Computed values

Rb2Ag2SnTe4 [Fmm2] by HSE => calculated band gap 1.27 eV
Mo2SiSe6 [P2] by HSE => calculated band gap 1.88 eV
PdPt2I6 [P21/c] by HSE => calculated band gap 1.84 eV
MoSb2O6 [P-1] by r2SCANh => calculated band gap 2.45 eV